Simulation summary

* YSc2N3 in P-3m1, free carriers (electrons): r2SCAN + SOC (remark: The undoped crystal's own electrons and holes change the coefficient by 10 μV/K or more up to 10¹⁹ per cm³ at 600 K and up to 10¹⁹ at 900 K, and the second set's often at heavier doping and lower temperature too. Those values hang on the gap, and on giving electrons and holes the same relaxation time. r2SCAN usually makes a gap too narrow. HSE06 gives these bands a gap of 0.91 eV) Seebeck coefficient at 600 K and a carrier concentration of 1e+18 cm⁻³ -256 μV/K, Seebeck coefficient at 600 K and a carrier concentration of 1e+19 cm⁻³ -328 μV/K, Seebeck coefficient at 600 K and a carrier concentration of 1e+20 cm⁻³ -159 μV/K, Seebeck coefficient at 600 K and a carrier concentration of 1e+21 cm⁻³ -47 μV/K
* hexagonal tantalum disilicide, Ta 4f7/2 core-level photoemission: HSE06 hybrid DFT core-electron binding energy (CEBE) measured from the Fermi level 22.21 eV
* Ag2BeSiTe4 in I-4: r2SCAN+rVV10 and r2SCAN averaged LO-phonon energy ELO 27 meV
* ordered BeSiAs0.5P1.5 in C2, temperature: 300 K: r2SCAN meta-GGA a-axis phonon thermal conductivity κph 84 W/(m·K), κL along b 80 W/(m·K), lattice part of the thermal conductivity along c 85 W/(m·K)